DFT results

With HSE06@PBE, we obtain for a nanosheet of WMoSe$_4$ (in the WMoS$_4$ lattice) a valence band maximum below the vacuum level of 5.2 eV.

With rev-vdW-DF2, we obtain for a nanosheet of germanium(II) sulfide a valence band maximum below the vacuum level of 5.3 eV.

Calculations on a nanosheet of indium(II) sulfide (-1.6% in-plane uniaxial strain perpendicular to the shortest lattice vector) with DFT (PBE) yield a valence band maximum below the vacuum level of 6.4 eV.

With DFT-LDA, we obtain for a nanosheet of gallium monoselenide a valence band maximum below the vacuum level of 6.0 eV.

Calculations on a sheet of GaTe with HSE06@PBE yield a valence band maximum below the vacuum level of 5.7 eV.

Calculations on a sheet of GeSnS2Se2 with DFT (PBE) yield a valence band maximum below the vacuum level of 5.9 eV.

Calculations on a sheet of SnS with DFT (PBE) yield a valence band maximum below the vacuum level of 4.4 eV.

Calculations on a nanosheet of cadmium difluoride (uniaxial Δa/a$_0$ = +1.6%, with a the shortest lattice vector) with RPBE yield a valence band maximum below the vacuum level of 8.6 eV.

With rSCAN, we obtain for a sheet of Bi2InSbTe6 (+0.5% biaxial strain in its plane) (remark: doubtful) a valence band maximum below the vacuum level of 5.4 eV.

With HSEsol, we obtain for a nanosheet of BiScS$_3$ a valence band maximum below the vacuum level of 7.0 eV.

With DFT (PBEsol), we obtain for a nanosheet of BiSbSeTe$_2$ (+4% in-plane biaxial strain) (remark: doubtful) a valence band maximum below the vacuum level of 5.4 eV.

With PBEsol+D3(BJ), we obtain for a nanosheet of CdZnCl$_4$ a valence band maximum below the vacuum level of 7.7 eV.

With HSEsol, we obtain for a nanosheet of chromium germanium tritelluride a valence band maximum below the vacuum level of 5.3 eV.

Calculations on a nanosheet of indium(II) selenide (-0.5% in-plane biaxial strain) with DFT (PBE) yield a valence band maximum below the vacuum level of 6.0 eV.

Calculations on a nanosheet of Hf$_2$S$_3$Se (in-plane uniaxial ε = +3%, ⊥ shortest lattice translation, other dimensions kept constant) with DFT (PBE) yield a valence band maximum below the vacuum level of 6.0 eV.

Calculations on a nanosheet of GeBi$_2$Te$_4$ with HSE06 hybrid DFT (remark: doubtful) yield a valence band maximum below the vacuum level of 5.5 eV.

Calculations on a nanosheet of stannic sulfide with DFT (PBEsol) yield a valence band maximum below the vacuum level of 6.0 eV.

Calculations on a nanosheet of ZrSnS$_4$ with HSE06 hybrid DFT yield a valence band maximum below the vacuum level of 7.2 eV.

With HSE03, we obtain for a nanosheet of GeSb$_2$STe$_3$ (-1.5% in-plane uniaxial strain perpendicular to the shortest lattice vector) (remark: doubtful) a valence band maximum below the vacuum level of 5.1 eV.

With DFT (PBE), we obtain for a nanosheet of Ga$_3$TeS$_2$ (in-plane uniaxial ε = +3%, ⊥ shortest lattice translation, other dimensions kept constant) a valence band maximum below the vacuum level of 5.7 eV.

Calculations on a nanosheet of GeBi$_2$Se$_2$Te$_2$ with r2SCAN meta-GGA (remark: doubtful) yield a valence band maximum below the vacuum level of 5.4 eV.

Calculations on a nanosheet of MoSSe with HSE06 hybrid DFT (remark: doubtful) yield a valence band maximum below the vacuum level of 5.7 eV.

Calculations on a sheet of WS2 (+3.2% uniaxial strain in its plane, at right angles to a shortest lattice vector) with DFT (PBE) yield a valence band maximum below the vacuum level of 5.6 eV.

With DFT (PBEsol), we obtain for a sheet of TiSn2S6 a valence band maximum below the vacuum level of 6.3 eV.